DFT results

formula; system; method; remark; formation energy [eV/atom]
1T-tantalum(IV) sulfide; two-dimensional crystal, 1L nanosheet; PET-OMat-S (machine-learned potential); doubtful: it includes the strain energy of another functional's geometry; -1.04